With LDA on r2SCAN+rVV10 geometries, we obtain for a shorted capacitor of polar (Pca21) Hf0.5Zr0.5O2 (001) between W(110) electrodes (8 cation planes thick, ordered alloy, bcc W strained to fit the film, abrupt single-domain model, polarization counted from cubic fluorite, with Ta in place of the metal of the electrode's first plane at its top interface, polarized toward the top interface) (remark: not checked against measurements) a change of the top interface's conduction-band barrier relative to the unmodified interface of -0.54 eV.

Calculations on the Ru/o-Hf0.5Zr0.5O2/Ru stack in short circuit ((111)-oriented Pca2_1 film, (0001)-oriented metal) (6 cation planes thick, ordered alloy, hcp Ru strained to fit the film, abrupt single-domain model, polarization counted from cubic fluorite, with W in place of the metal of the electrode's first plane at its top interface, polarized away from the top interface) with LDA on r2SCAN+rVV10 geometries (remark: not checked against measurements) yield a change of the top interface's conduction-band barrier relative to the unmodified interface of -0.24 eV.